DFT results

| formula | space group | system | theory | result |
|---|---|---|---|---|
| gaseous FeCl2(CO)4 | - | name: tetracarbonyldichloroiron | ωB97M-V//ωB97X-D3(BJ) | change in the cation's energy on relaxing from the neutral's geometry -0.27 eV; change in the anion's energy on relaxing from the neutral's geometry -0.75 eV |
| Ir | Fm-3m | W on Ir's site at the coherent twin boundary on (111) | r2SCAN meta-GGA | Bader charge of W (on the site nearest the fault plane) 1.35 e; distance from W to its nearest atom (on the site nearest the fault plane) 2.695 Å; Bader charge of W (far from the fault) 1.36 e; distance from W to its nearest atom (far from the fault) 2.699 Å; relaxation volume (far from the fault) 1.3 Å³ |